Within PBEsol, Si substituting for Ga (Si_Ga) in gallium phosphide (GaP) (charge +1) is found to have a distance between Si and its 4 nearest P neighbours of 2.29 Å and a Si–P bond-stretching force constant (4 nearest P neighbours) of 7.0 eV/Å².
Interstitial Si (Si_i) in indium phosphide (InP) (charge +2) was studied in PBEsol, where its distance between Si and its 4 nearest P neighbours equals 2.44 Å, its Si–P bond-stretching force constant (4 nearest P neighbours) equals 2.2 eV/Å², its distance between Si and its 6 nearest In neighbours equals 3.14 Å and its Si–In bond-stretching force constant (6 nearest In neighbours) equals 2.1 eV/Å².